Computed values

At the r2SCAN level, Y8AuIn3 (P63mc) shows a nearest-neighbour bond length d(Y–Au) of 2.83 Å, a nearest-neighbour bond length d(Y–In) of 3.10 Å and an Y–Y nearest-neighbor distance of 3.42 Å.
At the r²SCAN+rVV10 level, Ca2RuGa (R3m, no. 160) shows a nearest-neighbour bond length d(Ru–Ga) of 2.43 Å, a nearest-neighbour bond length d(Ca–Ru) of 3.08 Å and a nearest-neighbour bond length d(Ca–Ga) of 3.09 Å.
According to r²SCAN+rVV10, GaH2(BH4) (C2/c, no. 15) has a nearest-neighbour bond length d(B–H) of 1.21 Å and a nearest-neighbour bond length d(Ga–H) of 1.52 Å.
According to r2SCAN, Sr2Ni3IrSb4 (P-4m2, no. 115) has a nearest-neighbour bond length d(Ni–Sb) of 2.56 Å, a nearest-neighbour bond length d(Ir–Sb) of 2.63 Å and a nearest-neighbour bond length d(Sr–Ni) of 3.39 Å.
At the r2SCAN level, Hf2Zr3Cu3 (Immm, no. 71) shows a nearest-neighbour bond length d(Hf–Cu) of 2.73 Å and a nearest-neighbour bond length d(Zr–Cu) of 2.74 Å.
According to r²SCAN+rVV10, TlAgTcCl6 (P-31c, no. 163) has a nearest-neighbour bond length d(Tc–Cl) of 2.36 Å, a nearest-neighbour bond length d(Ag–Cl) of 2.73 Å and a nearest-neighbour bond length d(Tl–Cl) of 3.10 Å.
According to r²SCAN+rVV10, Rb3Ag2PuCl9 (C2/m) has a nearest-neighbour bond length d(Ag–Cl) of 2.56 Å, a nearest-neighbour bond length d(Pu–Cl) of 2.61 Å and a nearest-neighbour bond length d(Rb–Cl) of 3.31 Å.
At the r2SCAN level, CaMg2Ag3 (P4/mmm, no. 123) shows a nearest-neighbour bond length d(Mg–Ag) of 2.85 Å and a nearest-neighbour bond length d(Ca–Ag) of 3.20 Å.
According to r²SCAN+rVV10, (NH4)2C4N12 (C2/m) has a nearest-neighbour bond length d(H–N) of 1.03 Å, a N–N nearest-neighbor distance of 1.31 Å and a nearest-neighbour bond length d(C–N) of 1.34 Å.
According to r2SCAN, Y2Ir3CuP4 (P-4m2, no. 115) has a nearest-neighbour bond length d(Ir–P) of 2.33 Å, a nearest-neighbour bond length d(Cu–P) of 2.43 Å and a nearest-neighbour bond length d(Y–P) of 3.10 Å.
At the r²SCAN+rVV10 level, AuSn4As2 (P-1) shows a nearest-neighbour bond length d(Sn–As) of 2.74 Å and a nearest-neighbour bond length d(Au–Sn) of 2.79 Å.
According to r2SCAN, Ac2CrTeO8 (P-1, no. 2) has a nearest-neighbour bond length d(Cr–O) of 1.85 Å, a nearest-neighbour bond length d(Te–O) of 1.90 Å and a nearest-neighbour bond length d(Ac–O) of 2.45 Å.